First-principles data

BaSr<sub>2</sub>PtO<sub>6</sub> (#14) by r2SCAN -> absolute value of the spin moment μ<sub>S</sub> at the Pt site (SOC included) 0.50 μB, absolute value of the spin moment μ<sub>S</sub> at the O site (SOC included) 0.13 μB, net spin moment with SOC 1.57 μB per formula unit